First-principles data

Within r2SCAN ΔSCF, an In atom (with a share of the trapped electrons; neighbours O at 2.11, 2.26, 2.28 and 2.52 Å; nearest metal Ga at 2.64 Å; 2.87 Å from the defect) at interstitial H (charge -1; as a hydroxyl; nearest metals Ga at 2.4 Å, Ga at 2.4 Å, In at 2.6 Å, In at 2.7 Å and In at 2.9 Å) in InGaZnO4 quenched into the amorphous state at 3 K ps⁻¹ (remark: not checked against measurements; a learned potential made the glass; metals trap two of the electrons, and in HSE06 such forms are almost never as stable as charge +1; without the cell's charged background, about 0.2 eV higher per unit of positive charge) is found to have a core-level In 3d binding-energy shift (relative to its element's mean in the defect-free film) of -0.33 eV.

the Ruddlesden–Popper (RP) compound Sr5Ti4O13 ((001) film at -1% biaxial strain, space group Ccce, the ideal Ruddlesden-Popper cell's axes a ≤ b, single domain at 0 K and fixed strain) was studied in LDA (remark: the same calculation in r2SCAN+rVV10 missed its lab check), where its lowest principal static permittivity equals 51.8, its middle principal static permittivity equals 117 and its highest principal static permittivity equals 121.

Within PBE0-D3(BJ)//ωB97X-D3(BJ), the gas-phase dissociative electron attachment e⁻ + SbMe3 → SbMe2⁻ + CH3 (remark: not checked against measurements) is found to have a thermochemical threshold energy at 0 K of 1.68 eV.

Within HISS, Nb on the Si site in zinc-blende Si0.5Ge0.5 (an ordered alloy, net spin 0 μB at charge +1 and 1 μB at charge 0) (remark: one charge would lose its carrier to a band; such values missed their lab check) is found to have a relaxation energy (charge +1, from the geometry of charge 0) of 0.03 eV and a relaxation energy (charge 0, from the geometry of charge +1) of 0.62 eV.

Cu diffusion along the Σ3 (111)[1-10] symmetric tilt grain boundary in fcc Al was studied in RPBE (remark: the same calculation in r2SCAN missed its lab check), where its energy of the substitutional Cu above the most stable state of Cu there equals 0.00 eV, its energy of the pair of substitutional Cu and a vacancy on Al sites above the most stable state of Cu there equals 0.56 eV and its energy of the Cu interstitial or interstitialcy above the most stable state of Cu there equals 1.32 eV.

Within RPBE//rev-vdW-DF2, the elementary step CCO* + * → C2* + O* on Cu(111) (remark: not checked against measurements) is found to have a reaction energy (each species adsorbed separately) of 2.01 eV.

Within transition-state theory on rev-vdW-DF2//r2SCAN+rVV10, the reaction C4H12NOSi* + H2O → C4H13NOSi + OH* at a full inhibitor layer of bis(dimethylamino)dimethylsilane (bound by SiMe2(NMe2)2 + H* → SiC4H12N* + C2H7N; 2.0 per nm²) on amorphous TiO2 with 4.1 OH per 100 Å² of surface (1.46 nm² cell, gas at 10 Pa) (remark: r2SCAN+rVV10 missed its lab check on layers' densities and losses; a higher saddle may lie on the way; one patch of a glass that a learned potential made) is found to have a Arrhenius activation energy of the reaction from the adsorbed state (250 °C) of 0.97 eV, a log10 of the rate constant of the reaction from the adsorbed state in s⁻¹ (250 °C) of 2.9, a log10 of the reverse rate constant in s⁻¹ (250 °C) of 5.3 and a log10 of the reaction probability per collision (250 °C) of -8.9.

Within optB88-vdW//r2SCAN+rVV10, the reaction [C2F3O2]* + Ru(tmm)(CO)3 → [C2F3O2]Ru(tmm)(CO)2* + CO (Ru(tmm)(CO)3 = tricarbonyl(trimethylenemethane)ruthenium) at a full inhibitor layer of CF3COOH (bound by CF3COOH + OH* → C2O2F3* + H2O; 3.4 per nm²) on amorphous SiO2 with 4.1 OH per nm² (1.45 nm² cell) (remark: not checked against measurements; an unconfirmed saddle; one patch of a glass that a learned potential made; the slab has a lower form) is found to have a transition-state energy (relative to the separated reactants) of 1.05 eV and an activation barrier (from the adsorbed state) of 1.83 eV.

Within ωB97M-V//PBE0-D3(BJ), the gas-phase reaction Ga(nPr)3 → GaH(nPr)2 + propene (remark: this method missed its lab check) is found to have an activation enthalpy at 298 K (one step) of 137.2 kJ/mol, a Gibbs energy of activation at 298 K and 1 bar (one step) of 137 kJ/mol, a Gibbs energy of activation at 500 K and 1 bar (one step) of 135 kJ/mol and a Gibbs energy of activation at 700 K and 1 bar (one step) of 134 kJ/mol.

gaseous LaH (name: lanthanum monohydride) was studied in ωB97M-V without VV10//ωB97X-D3(BJ) (remark: not checked against measurements; spin-contaminated), where its mean static electronic polarizability equals 26.4 Å³.

Within HSE06 on r2SCAN geometries, the 24 Ga atoms in amorphous InGaO_x (In/Ga = 2/1) (defect-free, quenched sample 2) (remark: such values missed their lab check; a learned potential made the glass) is found to have a mean size of the quadrupole coupling C_Q of ⁷¹Ga (over all) of 16.6 MHz, a mean size of the quadrupole coupling C_Q of ⁷¹Ga (over the 10 bonded to 4 O) of 19.0 MHz, a mean size of the quadrupole coupling C_Q of ⁷¹Ga (over the 10 bonded to 5 O) of 14.0 MHz and a mean size of the quadrupole coupling C_Q of ⁷¹Ga (over the 4 bonded to 6 O) of 17.1 MHz.

A random O atom in amorphous oxide with a metal composition of In:Ga:Zn = 1:2:1 (defect-free) was studied in LAK with a full core hole on r2SCAN geometries (remark: such values missed their lab check; a learned potential made the glass), where its centroid of the O K-edge absorption (over 528 to 548 eV, with 1 eV broadening, calibrated to ZnO's measured peak, mean over the 3 sites where it's bonded to 1 In, 2 Ga and 1 Zn) equals 538.83 eV and its centroid of the O K-edge absorption (over 528 to 548 eV, with 1 eV broadening, calibrated to ZnO's measured peak, mean over the 3 sites where it's bonded to 1 In, 1 Ga and 1 Zn) equals 538.65 eV.